Computed values

| compound | symmetry | case | theory | result |
|---|---|---|---|---|
| tetragonal InMg2Rh3 | P4/mmm | - | MS1 | theoretical bandgap 0.00 eV |
| tetragonal Ag4AlGaY6 | I4/mmm | - | PET-OMat-S (machine-learned potential) | shear modulus (VRH average) 29.33 GPa; polycrystalline Young's modulus (Hill) 76.29 GPa; highest Γ-point phonon frequency of the simulation cell 251.4 cm^-1; formation energy referenced to the P4/mmm phases of Y3Ag2Al and Y3Ag2Ga 2.743 meV per atom; νH 0.300; longitudinal sound velocity vl (polycrystalline) 4.088 km/s |
| orthorhombic As4Ga4InP | Imm2 | - | HSE06 | theoretical lowest direct band-gap energy E_dir 1.289 eV |
| rhombohedral AsGaSZn | R3m | In dopant on a Ga site, on 1 of 13 sublattice sites | PBEsol | energy of substitution 0.55 eV |
| trigonal Cd2MgS6Zn3(10-10) | P31m | 17.6 Å thick film | MACE-MPA-0 (machine-learned potential) | γ_surf 0.29 J/m^2 |
| tetragonal PbSe2(100) | I4/mcm | 6.4 Å thick film | WC | electron work function 4.94 eV |
| α-C2Y(001) | - | 9.2 Å thick film | MS0 | mean density of states in a window of roughly ±0.2 eV centred on EF 0.363 states/eV per atom |
| orthorhombic AuCaZn3 | Cmcm | - | r²SCAN+D3(BJ)-ATM+SOC | theoretical bandgap 0.00 eV |